DFT (r2SCAN) gives Fr2NaGaClF5 (I4mm, tetragonal) an ω_max(Γ) of the simulation cell of 482.2 cm-1.
SevenNet-0 (machine-learned potential) gives Ni2AgAl (Fmmm, orthorhombic) an ω_max(Γ) of the simulation cell of 310.4 cm-1.